When the F_O defect in a-In-Ga-Zn-O with a cation ratio of In:Ga:Zn = 4:1:1 (Fermi level at the conduction band minimum, against ½F2 and ½O2) is calculated with HISS (remark: a learned potential made the glass; not checked against measurements; the sites that gave a value needn't be typical; some sites trap no further electrons; some of its traps are shallow in r2SCAN, and may ionise in a larger cell), the standard deviation over sites of the formation energy (charge -1) is 0.80 eV. When O-site Se in monoclinic gallium sesquioxide (on the 4i site with 3 Ga neighbours at a mean 1.91 Å, with the pure elements as reservoirs) is calculated with r²SCAN with HSE06 band edges (remark: not checked against measurements), the formation energy with Fermi level in mid gap is 4.42 eV and the most stable charge with Fermi level in mid gap is 0.00 e. We ran HSE on the hydrogen interstitial (H_i) in the vicinity of the interface between HfO2/SiO2 and Si0.75Ge0.25(001) coherently strained to silicon (6.6 Å into the Si0.75Ge0.25 from interface 4, the lower (001) face of Si0.75Ge0.25 against SiO2, bonded to 2 Si at charge +1, bonded to 1 Si at charge -1) (remark: one site in one model; this method missed its lab check) and found that its effective correlation energy U (charge 0) is -0.38 eV. We ran r²SCAN + SOC + Boltzmann transport with a constant mean free path on Pb2P3O10 (Cm, No. 8) (r2SCAN structure, axes c < a < b) (remark: the same calculation in r2SCAN missed its lab check; a component's sign depends on the scattering that is assumed; so anisotropic that a polycrystal's value can lie far from the mean) and found that its ordinary weak-field Hall coefficient at 295 K (negative if electron-like) (averaged over directions) is 5.19 ×10⁻¹⁰ m³/C. We ran r²SCAN with a full core hole on an O atom (neighbours Zn at 1.88 Å (which has 4 O), Ga at 1.93 Å (5 O), Zn at 1.93 Å (4 O)) in a-InGaZnO4 obtained at a quenching rate of 3 K ps⁻¹ (defect-free, quenched sample 3, 1 eV broadening, energy scale calibrated to ZnO's measured peak) (remark: such values missed their lab check; a learned potential made the glass) and found that its onset of the O K-edge absorption (where the cross-section reaches 0.25 Mb) is 532.00 eV, its centroid of the O K-edge absorption (over 528 to 548 eV) is 539.15 eV, its peak energy of the O K-edge absorption (1st of 4 peaks) is 534.1 eV, its peak energy of the O K-edge absorption (2nd of 4 peaks) is 538.9 eV, its peak energy of the O K-edge absorption (3rd of 4 peaks) is 540.8 eV and its peak energy of the O K-edge absorption (4th of 4 peaks) is 545.5 eV. When the gas-phase reaction TaF4(OtBu) → TaF4 + OtBu is calculated with ωB97M(2)//PBE0-D3(BJ) (remark: not checked against measurements), the bond dissociation enthalpy at 298 K is 466.5 kJ/mol. We ran r²SCAN on H migration in bulk Rh (remark: this method missed its lab check) and found that its energy of the substitutional H above the most stable state of H there is 1.33 eV and its energy of the interstitial H above the most stable state of H there is 0.00 eV. When the etch step (*Ge)2(*GeF)SiF + H(g) → (*Ge)2SiHF + *GeF• (H• breaking the Si-Ge dimer bond, from the Si side) on Si0.5Ge0.5(100)-(2×1), with one F on each dimer atom (at a site where one Si atom starts bonded to F at 1.59, Ge at 2.38, Ge at 2.39, Ge at 2.46 Å, 1.22 nm² cell) is calculated with r²SCAN+rVV10 (remark: one random arrangement of the alloy), the zero-point correction to the reaction energy (from the separated reactants to the product) is 0.20 eV.